Calculated properties

formula  space group  case  theory  remark  result
Zn₂K₂Rb₂SiGe  Cm  Cm order with 67% unlike pairs  r²SCAN  -  hole mass (harmonic mean over directions) 1.158 m_e; energy relative to the Amm2 order 0.027 meV/atom
MoBaSe₄  I4₁/a  -  GGA-PBEsol  -  hole mass (harmonic mean over directions) 0.794 m_e
cubic CaF₂  -  -  DFT-LDA  -  hole mass (harmonic mean over directions) 1.815 m_e
IrNaS₂  P-3m1  -  r²SCAN+D3(BJ)  -  hole mass (harmonic mean over directions) 0.896 m_e
Ta₂Na₂Se₃S  P3m1  -  MGGAC  -  hole mass (harmonic mean over directions) 0.636 m_e
Te₂O₂SeS  Pm  -1% biaxial strain in the (001) plane  rev-vdW-DF2  doubtful: it relaxed to a cell whose proportions differ from the given one's by over 8%  hole mass (harmonic mean over directions) 0.585 m_e; median energy of the optical transitions 3.318 eV; energy relative to the unstrained cell 1.149 meV/atom; mean in-plane stress, positive in tension -0.908 GPa
LiTiRhGe  F-43m  -  DFT-LDA  -  hole mass (harmonic mean over directions) 1.046 m_e; shear modulus (Hill average) 80.38 GPa; Young's modulus (Hill average) 208.0 GPa; elastic constant C11 226.1 GPa; elastic constant C12 138.9 GPa
C6H2B2Cl2O4  P-1  at 4 GPa  r²SCAN+D3(BJ)  doubtful  hole mass (harmonic mean over directions) 1.266 m_e
C18H12N4  P-1  at 2 GPa  PBEsol+D3(BJ)  -  hole mass (harmonic mean over directions) 0.616 m_e
IrN₂  P2₁/c  -  TM  -  hole mass (harmonic mean over directions) 0.394 m_e
BiSn₂LaO₆  R-3  +1.5% uniaxial strain along [11-20]  r²SCAN  doubtful  hole mass (harmonic mean over directions) 1.514 m_e
UO2H2  R-3m  -  DFT-LDA  -  hole mass (harmonic mean over directions) 0.709 m_e
monoclinic benzene (C₆H₆)  P2₁/c  at 0.5 GPa  DFT-LDA  doubtful  hole mass (harmonic mean over directions) 2.051 m_e
AlBN₂  Pmma  -  r²SCAN+rVV10  doubtful  hole mass (harmonic mean over directions) 1.814 m_e
Al₈P₄As₃Sb  P3m1  -  r²SCAN  -  hole mass (harmonic mean over directions) 0.291 m_e
Rb₃SiTe₃  C2/m  -  HLE17  -  hole mass (harmonic mean over directions) 1.241 m_e